Computed values

## ordered Rb0.5Li0.5F (space group C2/c, #15)
r2SCAN results
isochoric specific heat at 298 K: 0.653 J/(g K)

## Ag2GeF8 (space group C2/m)
r²SCAN+rVV10 and HSE06 results
strongest infrared line: 563 cm-1
strongest infrared line's intensity: 761 km/mol
total infrared intensity: 2944 km/mol
highest polar longitudinal frequency: 665 cm-1

## ZnBe3Se4 (space group P-43m), holes
r²SCAN with spin–orbit coupling results
highest power factor over relaxation time (with a coefficient of at least 100 microvolt per K, 600 K): 27 ×10¹⁰ W/(m K² s)

## NiAs-type IrSn
PBEsol with spin–orbit coupling results
phonon energy below which half of the resistivity at 77 K lies: 8.0 meV

## Ba2Ca2Sb2O (space group I4/mmm, #139)
HSE06 with spin–orbit coupling results
undoped carriers of each sign (600 K): 1.4e+16 per cm³
undoped carriers of each sign (900 K): 2.9e+17 per cm³

## La2NiSnO6 (space group P21/c, #14)
r²SCAN+U results
percent change of axes for 1 percent of volume (a): 0.25
percent change of axes for 1 percent of volume (b): 0.42
percent change of axes for 1 percent of volume (c): 0.30

## aluminum antimonide (AlSb) (space group P42/mnm, #136)
HSE06 with spin–orbit coupling results
undoped carriers of each sign (600 K): 4e+14 per cm³
undoped carriers of each sign (900 K): 3.3e+16 per cm³

## ScIn2CrO6 (space group R3), at 600 K
r²SCAN+U results
frequency below which heat is carried (50%): 68 cm-1
frequency below which heat is carried (90%): 151 cm-1

## Ca2BiF (space group P21/c, #14), n-type carriers
r²SCAN with spin–orbit coupling results
remark: The undoped crystal's own electrons and holes change the coefficient by 10 μV/K or more up to 10¹⁸ per cm³ at 900 K, and the second set's often at heavier doping and lower temperature too. Those values hang on the gap, and on giving electrons and holes the same relaxation time. r2SCAN usually makes a gap too narrow
highest power factor over relaxation time (300 K): 8.7 ×10¹⁰ W/(m K² s)
highest power factor over relaxation time (600 K): 27 ×10¹⁰ W/(m K² s)
highest power factor over relaxation time (900 K): 44 ×10¹⁰ W/(m K² s)

## Ba2MnNbO6 (space group I4/mmm), at 600 K
r²SCAN+U results
median free path (heat carriers): 7.7 nm
median speed (heat carriers): 3.1 km/s
median lifetime (heat carriers): 2.9 ps

## Ca2ZnSnO5 (space group Cmc21)
r2SCAN results
remark: without LO-TO splitting
top optical phonon: 664 cm-1

## barium hexafluoroiridate(IV) (BaIrF6) (space group R-3, #148)
r2SCAN results
vibrational free energy (50 K): 49 meV/atom
vibrational free energy (100 K): 46 meV/atom
vibrational free energy (200 K): 31 meV/atom
vibrational free energy (298 K): 7 meV/atom
vibrational free energy (600 K): -106 meV/atom
vibrational free energy (1000 K): -313 meV/atom

## sodium zinc orthosilicate (Na2ZnSiO4) (space group Pc, #7), n-type carriers
HSE06 with spin–orbit coupling results
Seebeck coefficient at 600 K (doping 1e+18 per cm³): -478 μV/K
Seebeck coefficient at 600 K (doping 1e+19 per cm³): -282 μV/K
Seebeck coefficient at 600 K (doping 1e+20 per cm³): -112 μV/K

## LaZnF5 (space group C2/c)
r2SCAN results
rms displacement along one axis at 0 K (La): 0.035 Å
rms displacement along one axis at 0 K (Zn): 0.042 Å
rms displacement along one axis at 0 K (F): 0.075 Å

## AgAsTeO6 (space group P-31c, #163), at 600 K
r2SCAN results
median speed (heat carriers along the worst direction): 1.5 km/s
median lifetime (heat carriers along the worst direction): 2.9 ps

## Pr3Si2O8Cl (space group C2/c, #15)
r2SCAN results
highest mode slope: 4.7 cm-1/GPa
highest mode Gruneisen parameter: 0.51
least Gruneisen parameter of modes from 50 cm-1: -2.0
bulk modulus: 112 GPa

## Li3AuO3 (space group P42/mnm, #136), positive charge carriers (holes)
r²SCAN with spin–orbit coupling results
Seebeck coefficient at 900 K (doping 1e+18 per cm³): 812 μV/K
Seebeck coefficient at 900 K (doping 1e+19 per cm³): 613 μV/K
Seebeck coefficient at 900 K (doping 1e+20 per cm³): 415 μV/K
Seebeck coefficient at 900 K (doping 1e+21 per cm³): 220 μV/K

## barium metasilicate (BaSiO3) (space group P212121, #19)
r2SCAN results
percent change of axes for 1 percent of volume (a): 0.24
percent change of axes for 1 percent of volume (b): 0.26
percent change of axes for 1 percent of volume (c): 0.51

## LaMgCuP2 (space group P3m1), electrons
HSE06 with spin–orbit coupling results
highest power factor over relaxation time (300 K): 16 ×10¹⁰ W/(m K² s)
highest power factor over relaxation time (600 K): 49 ×10¹⁰ W/(m K² s)
highest power factor over relaxation time (900 K): 82 ×10¹⁰ W/(m K² s)

## CdBeSe2 (space group Pmn21, #31)
r2SCAN results
static permittivity: 9

## Sr3CaS4 (space group Cmmm), holes
HSE06 with spin–orbit coupling results
highest power factor over relaxation time (with a coefficient of at least 100 microvolt per K, 300 K): 8.9 ×10¹⁰ W/(m K² s)

## MoSi2-type Ti2Pd
r2SCAN results
rms displacement along one axis at 0 K (Ti): 0.042 Å
rms displacement along one axis at 0 K (Pd): 0.040 Å

## NiRhP (space group P4/nmm, #129)
r2SCAN results
energy of formation: -0.7 eV/atom

## Cu2BeSnTe4 (space group I-4)
r²SCAN+rVV10 and r²SCAN results
largest longitudinal e: 0.06 C/m²
largest longitudinal d: 0.8 pC/N
largest shear d: 2.6 pC/N
size of hydrostatic d: 0.0 pC/N
largest longitudinal g: 6.5 mV m/N
largest thickness coupling k2: 0.0 %